DFT results

Within r2SCAN, tetragonal Y₅Te (P4/mmm, no. 123) is found to have an interband part of Im ε(ω) at a photon energy of 0.5 eV of 45, an interband part of Im ε(ω) at a photon energy of 0.75 eV of 40, an interband part of Im ε(ω) at a photon energy of 1 eV of 35, an interband part of Im ε(ω) at a photon energy of 1.25 eV of 23, an interband part of Im ε(ω) at a photon energy of 1.5 eV of 20 and an interband part of Im ε(ω) at a photon energy of 2 eV of 14. Mn3Ni4Ga (I4/mmm) was studied in r2SCAN, where its site-projected magnetic moment of Ni equals 0.78 μ_B and its site-projected magnetic moment of Ga equals -0.04 μ_B. Within r2SCAN, tetragonal SrIrSn₃ (I4mm, no. 107) is found to have a formation energy of -0.52 eV per atom. LaRhSi2 (Pnma) was studied in r2SCAN, where its ε′(633 nm) equals 1.7 and its ε2 at 633 nm equals 15.